Calculated properties

PBEsol run on TaNb2N3 (P4/mmm) finished: ΔEf = -0.77 eV atom⁻¹
PBEsol+D3(BJ) run on Mg4SnGeO8 (F-43m) finished: ΔEf = -2.42 eV atom⁻¹
HSE06 run on Sc2GaN3 (Pmmn) (remark: doubtful: it includes the strain energy of another functional's geometry) finished: ΔEf = -1.43 eV atom⁻¹
r²SCAN run on Zr2NTe (P63/mmc) finished: ΔEf = -1.32 eV atom⁻¹
TM run on WPtAg (P4/nmm) finished: ΔEf = -0.11 eV atom⁻¹
r²SCAN run on PbB2GeO6 (R-3) finished: ΔEf = -2.11 eV atom⁻¹
MS-B86bl run on ZrSb2 (I4/mcm) finished: ΔEf = -0.60 eV atom⁻¹
r2SCAN+rVV10 run on Zn2HfSnO6 (R3) finished: ΔEf = -2.31 eV atom⁻¹
PET-OMAD-S (machine-learned potential) run on Al2TeSe4 (I4/m) finished: ΔEf = -0.59 eV atom⁻¹
OFR2 run on NbWRuC (P-6m2) finished: ΔEf = -0.18 eV atom⁻¹
r²SCAN run on In4S2TeSe3 (P1) finished: ΔEf = -0.65 eV atom⁻¹
vdW-DF3-opt1 run on Rh2CuAl3 (P4/mmm) (remark: doubtful: it includes the strain energy of another functional's geometry) finished: ΔEf = -0.80 eV atom⁻¹
r²SCAN run on Hf2RuCu (Fm-3m) finished: ΔEf = -0.43 eV atom⁻¹
HSE06 run on MgHg2ZnSe4 (P-42m) finished: ΔEf = -0.72 eV atom⁻¹
r²SCAN run on Cd2Sn2SSe2Te (Pmm2) finished: ΔEf = -0.46 eV atom⁻¹
HSE06 run on Sr2CuSi (R3m) finished: ΔEf = -0.32 eV atom⁻¹